First-principles data

| Crystal | Case | Method | Remark | m_Hirshfeld(Zn) [μ_B] | net spin magnetization [μ_B] |
|---|---|---|---|---|---|
| one zinc atom on an unsupported, defect-free monolayer of 1T-HfSe₂ | at the top of the penetration barrier | r2SCAN+rVV10 | the spin state depends on the k-mesh | 0.00 | 0 |